With r2SCAN-D4//ωB97X-D3(BJ), we obtain for gaseous Pt(CO)2(CNMe) (name: dicarbonyl(methyl isocyanide)platinum) (remark: not checked against measurements) a vertical ionization energy of 8.29 eV, an adiabatic ionization energy of 7.59 eV, a vertical electron affinity of 0.62 eV, an adiabatic electron affinity of 1.13 eV and an anion vertical detachment energy of 1.54 eV.

With LAK on r2SCAN geometries, we obtain for an In atom (bonded to 6 O at 2.02 to 2.47 Å) in In-Ga-O in the amorphous phase (In:Ga at. ratio 1:1) (defect-free, melt-quenched sample 1) (remark: such values missed their lab check, which had only other elements; a learned potential made the glass) a quadrupole coupling C_Q of ¹¹⁵In of -281 MHz.

Calculations on dissociation of adsorbed CH3C(CH2)NCCH3 into CH3CNC(CH2)CH2* and H* on Al-terminated θ-CuAl2(001) with harmonic transition-state theory on optB88-vdW//rev-vdW-DF2 (remark: the same calculation in rev-vdW-DF2 missed its lab check on barriers) yield a log10 of the forward rate constant in s⁻¹ (200 °C) of 2.2, a log10 of the forward rate constant in s⁻¹ (300 °C) of 4.1, a log10 of the forward rate constant in s⁻¹ (400 °C) of 5.4 and a log10 of the backward rate constant in s⁻¹ (300 °C, per site at unit coverages) of 4.4.

Calculations on the decomposition of surface-bound CH3CHO to surface-bound CH3CO and hydrogen adatom on Ir(211) with harmonic transition-state theory on r2SCAN+rVV10//rev-vdW-DF2 (remark: the same calculation in rev-vdW-DF2 missed its lab check on barriers) yield a log10 of the forward rate constant in s⁻¹ (200 °C) of 13.0, a log10 of the forward rate constant in s⁻¹ (300 °C) of 13.1, a log10 of the forward rate constant in s⁻¹ (400 °C) of 13.1, a log10 of the backward rate constant in s⁻¹ (300 °C, per site at unit coverages) of 3.5 and a log10 of the reaction probability per collision from the gas (300 °C) of 0.0.

With DFT-r2SCAN, we obtain for the H–O complex (H_i–O_i) in 4H-SiC (4H polytype, charge -1, Cs symmetry, local vibrational mode: the 2nd highest of 4) (remark: the structure may be metastable in r2SCAN) an isotope shift of the harmonic wavenumber (D in place of the defect's H) of -380.0 cm-1 and a harmonic H/D wavenumber ratio (D in place of the defect's H) of 1.355.

With DFT-PBEsol, we obtain for ZrO2:Ge (polar orthorhombic, Pca2_1) with Ge on 3.12% of cation sites and 1.56% of O sites vacant, the vacancies uncompensated (zero stress, single Zr31GeO63 SQS, homogeneous polarization switching via Pbcm, O ions crossing the cation planes) (remark: not checked against measurements) a switching barrier of 129.2 meV per formula unit, an energy of the reversed state relative to the start, with the dopants left in place of -0.1 meV per formula unit and a spontaneous polarization (half the charge switched along c) of 67.8 μC/cm².

With DFT-r2SCAN, we obtain for monoclinic (P21/c) Hf0.5Zr0.5O2 with Ga on 12.5% of the cation sites and Ta on 12.5% of the cation sites (stress-free, one quasi-random Hf12Zr12Ga4Ta4O64 cell) (remark: not checked against measurements) an energy relative to the polar Pca21 phase of -51.7 meV per formula unit.

With r2SCAN+rVV10, we obtain for the reaction O-[C3H9Si]* + HfCl4 → O-HfCl3* + [C3H9Si]Cl at a full inhibitor layer of (dimethylamino)trimethylsilane (bound by SiMe3(NMe2) + H* → SiC3H9* + C2H7N; 2.8 per nm²) on non-crystalline SiO2 with 4.1 surface OH groups per square nanometer (supercell area of 1.45 nm²) (remark: not checked against measurements; one patch of a glass that a learned potential made; the slab has a lower form) a transition-state energy (relative to the separated reactants) of 0.84 eV, an activation barrier (from the adsorbed state) of 1.36 eV, a reaction energy (from the separated reactants to the adsorbed products) of -0.89 eV and a reaction energy (from the separated reactants to the separated products) of -0.24 eV.

Calculations on an isolated pair of neutral Ca and Cd atoms (lowest electronic state found, head-on collision, by centre-of-mass energy) with scalar-relativistic LDA (remark: not checked against measurements) yield a distance of closest approach (at 1 eV) of 2.447 Å, a distance of closest approach (at 3 eV) of 2.111 Å, a distance of closest approach (at 10 eV) of 1.716 Å, a distance of closest approach (at 30 eV) of 1.393 Å, a distance of closest approach (at 100 eV) of 1.077 Å and a distance of closest approach (at 300 eV) of 0.823 Å.

Calculations on interstitial F in a non-crystalline In-Ga-Zn mixed oxide (In:Ga:Zn = 4:2:3 by moles of metal) (fluoride site at q = -1, F–In bond lengths 2.25, 2.31 and 2.46 Å, E_F at the CBM, referenced to ½F2) with HSE06 (relaxed in HSE06) (remark: a learned potential made the glass; not checked against measurements; one site in one model) yield a formation energy (charge -1) of -3.17 eV.

Calculations on an O atom (bonded to 2 In and 1 Ga; to 2 In and 2 Ga without the defect; 2.75 Å from the defect) at interstitial H (charge -1; as H on metal; nearest metals Ga at 1.6 Å, Ga at 2.9 Å, Ga at 3.1 Å, In at 3.2 Å and In at 3.2 Å) in amorphous InGaZnO_x (In/Ga/Zn molar ratio 1/4/1) with HSE06 on r2SCAN geometries (remark: such values missed their lab check; a learned potential made the glass; usually not the lowest form at this charge; includes a lasting rearrangement of the glass) yield a quadrupole coupling C_Q of ¹⁷O of 6.06 MHz.

Calculations on HfI4 adsorbed on a full inhibitor layer of ethanol (bound by EtOH → C2H5O* + ½ H2; 4.7 per nm²) on clean Cu(111) surface (supercell area of 1.48 nm²) with transition-state theory on optB88-vdW//r2SCAN+rVV10 (remark: not checked against measurements; with estimated vibrations) yield a log10 of the rate constant of molecular desorption in s⁻¹ (150 °C) of 11.7 and a log10 of the rate constant of molecular desorption in s⁻¹ (250 °C) of 12.9.

Calculations on NF3 on Si(100)-(2×1) where every dimer carries one NH2 on one atom and one H on the other, the NH2 always on the same side of the row (not dissociated, surface concentration 0.85E14 cm-2) with r2SCAN+rVV10 (remark: at best metastable, as a reacted form is lower in r2SCAN+rVV10) yield a net Bader charge on the adsorbate of -0.03 e and a vacuum level shift on adsorption of 0.07 eV.

Calculations on Zn on Al's site at the 1/2⟨110⟩ edge dislocation in Al (Fm-3m) (Burgers vector 1/2⟨110⟩, line along ⟨112⟩, glide plane (111), one defect per 9.8 Å of line) with DFT-PBEsol yield a distance from Zn to its nearest atom (in the bulk) of 2.83 Å and a Löwdin charge of Zn (in the bulk) of 1.23 e.

Calculations on HCl on NH-terminated TiN(111), with 1 ML NH in the next-layer N sites (not dissociated, surface concentration 1.08E14 cm-2) with r2SCAN+rVV10 (remark: an idealized termination; at best metastable, as a reacted form is lower in r2SCAN+rVV10) yield a deformation energy of the surface of 0.06 eV, a deformation energy of the adsorbate of 0.02 eV, an interaction energy of the deformed adsorbate and surface of -0.45 eV, a nonlocal dispersion term of the adsorption energy of -0.13 eV, a zero-point energy change on adsorption of 0.04 eV and a highest harmonic wavenumber of the adsorbate of 2572 cm-1.

With rev-vdW-DF2 with HSE06 band edges, we obtain for a Zn-on-Si substitution (Zn_Si) in alpha-Si3N4 (Wyckoff position 6c, 4-fold coordinated by N, mean distance 1.73 Å, elemental reservoirs) (remark: not checked against measurements) a formation energy with Fermi level in mid gap of 3.24 eV and a most stable charge with Fermi level in mid gap of -2 e.

With ωB97M-V//ωB97X-D3(BJ), we obtain for the gas-phase dissociation InCl2(NHtBu)⁻ → InCl(NHtBu) + Cl⁻ (remark: not checked against measurements) a dissociation energy at 0 K of 2.08 eV.

With r2SCAN+rVV10, we obtain for atomic Cl adsorbed on hydroxylated wurtzite ZnO(0001), with 5.6 bridging OH per nm² (coverage 0.92 per nm²) (remark: the program warned about an electronic state; a self-trapped state could be lower; the gap nearly closes, so it's sensitive to the cell and method; the slab has an unscreened polarization field; a bond of the surface opens) a shortest bond from adsorbate Cl to surface Zn of 2.26 Å.

Calculations on the gas-phase dissociation GaMe2(SiH3) → GaMe(SiH3) + CH3 with PBE0-D3(BJ)//ωB97X-D3(BJ) (remark: not checked against measurements) yield a bond dissociation energy at 0 K of 3.03 eV.

Calculations on paired Sc_Al and V_N at the 180° DW on (21-30) in wz-AlN (stepped IDB* (a kink each 2½ cells), propagating through movement of those kinks, net defect charge +1, defect coordinates (0.333, 0.667, 0) and (0.333, 0.667, 0.5) referred to the cell of the nonpolar parent phase, one defect in each 82 Å² of wall) with PBEsol on r2SCAN+rVV10 geometries (remark: not checked against measurements; uncorrected for its images' field, which can attract the wall) yield a binding energy to the wall (positive if they attract) of 0.242 eV and a size of its energy difference between the two domains of 0.178 eV.

With rev-vdW-DF2, we obtain for Al(C2H5)2F adsorbed on Al/Co-terminated CoAl(110) (remark: some starts fell apart, so it may be short-lived) a Al-F bond length within the adsorbate of 1.84 Å.

With r2SCAN+rVV10, we obtain for the reaction Zr-O + H2 → Zr-H + H-O of one molecule with one Zr-O bond in amorphous phase of ZrO2 (for the bond that gave the lowest TS in the search) (remark: barely checked against measurements; a learned potential made the glass; probably about 0.2 eV too low, to judge by coupled cluster on molecules; the search is unsure in glasses with a metal; the attacked bond doesn't fully break; a higher saddle may lie on the way) an activation barrier (from the molecule's lowest state beside the bond) of 0.37 eV.

Calculations on SiMe3(NEt2) adsorbed on bare W(110) (coverage 0.88 per nm², intact) with rev-vdW-DF2 yield a shortest bond from adsorbate H to surface W of 2.20 Å.

With scalar-relativistic Hartree-Fock, we obtain for the isolated neutral Ga–Se diatomic system (vs. E_cm, classical scattering on the repulsive part of V(r), lowest state found) (remark: not checked against measurements) a momentum-transfer cross section (at 100 eV) of 3.83 Å², a momentum-transfer cross section (at 300 eV) of 2.39 Å², a momentum-transfer cross section (at 1000 eV) of 1.35 Å² and a momentum-transfer cross section (at 3000 eV) of 0.695 Å².

With DFT-r2SCAN, we obtain for an O atom (bonded to 1 In, 1 Ga and 1 Zn; 3.54 Å from the defect) at interstitial H (charge +1; as a hydroxyl; nearest metals Ga at 2.4 Å, Ga at 2.4 Å, In at 2.9 Å, In at 3.1 Å and Ga at 3.1 Å) in amorphous InGaZnO_x (In/Ga/Zn molar ratio 2/2/1) (remark: not checked against measurements; a learned potential made the glass; without the cell's charged background, about 0.2 eV higher per unit of positive charge; with the core hole its sign may differ) an initial-state O 1s binding-energy shift (relative to its element's mean in the defect-free film) of 0.35 eV and an initial-state O 1s binding-energy shift (relative to the same atom without the defect) of 0.14 eV.

With r2SCAN+rVV10, we obtain for a 5-atom Pt cluster on monolayer WSe2 (lowest flat-lying form) (remark: the flat form may be barely stable, or a saddle) a shortest Pt-Pt distance within the cluster of 2.53 Å, a shortest distance to a surface Se atom of 2.34 Å, a net Bader charge on the cluster of -0.41 e, a net Hirshfeld spin moment on the cluster of 1.4 μB and an adhesion energy against the free cluster frozen in this shape (positive if bound) of 3.32 eV.

With harmonic transition-state theory on optB88-vdW//rev-vdW-DF2, we obtain for the reaction NH2NH* → NHNH* + H* on Mo(321) (remark: the same calculation in rev-vdW-DF2 missed its lab check on barriers) a log10 of the forward rate constant in s⁻¹ (200 °C) of 6.0, a log10 of the forward rate constant in s⁻¹ (300 °C) of 7.3, a log10 of the forward rate constant in s⁻¹ (400 °C) of 8.2 and a log10 of the backward rate constant in s⁻¹ (300 °C, per site at unit coverages) of -1.1.

Calculations on the gas-phase dissociation SiI4⁺ (rearranged) → SiI3 + I⁺ with ωB97M-V//ωB97X-D3(BJ) (remark: not checked against measurements) yield a dissociation energy at 0 K of 3.94 eV.

Calculations on the electron-induced cleavage of a free LaCl3(C2H4) molecule into neutral LaCl3, the C2H4⁺ fragment ion and 2 outgoing electrons with r2SCAN-D4//ωB97X-D3(BJ) (remark: not checked against measurements) yield a thermochemical threshold energy at 0 K of 10.83 eV.

With r2SCAN+rVV10//rev-vdW-DF2, we obtain for Mo(CH3NCH2)(N(CH3)2) adsorbed on Si-terminated tetragonal MoSi2(112) (remark: the same calculation in rev-vdW-DF2 missed its lab check) a formation energy (against Mo(s), CH4(g), NH3(g) and H2(g)) of 2.29 eV.

Calculations on the isolated neutral F–Rh diatomic system (head-on approach along the lowest potential curve found, at the stated c.m. energy) with scalar-relativistic PBE0 (remark: not checked against measurements) yield a distance of closest approach (at 1 eV) of 1.439 Å, a distance of closest approach (at 3 eV) of 1.385 Å, a distance of closest approach (at 10 eV) of 1.263 Å, a distance of closest approach (at 30 eV) of 1.092 Å, a distance of closest approach (at 100 eV) of 0.864 Å and a distance of closest approach (at 300 eV) of 0.661 Å.

Calculations on a surface O atom (bonded to Ga, and to C of the adsorbate; 0.4 Å above the adsorbate-free surface's top heavy atom) beside intact adsorbed W(CO)6 on bare a-InGaZnO4 (coverage 0.86 × 10¹⁴ cm⁻²) with HSE06 ΔSCF on r2SCAN+rVV10 geometries (remark: its lab check passed, but had no case like this; one small patch, and a learned potential made the glass; a bond of the surface opens) yield a core-level O 1s binding energy (from the vacuum level of the adsorbate-free surface, calibrated to one measured line) of 537.80 eV and a core-level O 1s binding-energy shift (relative to the substrate's own line) of 1.76 eV.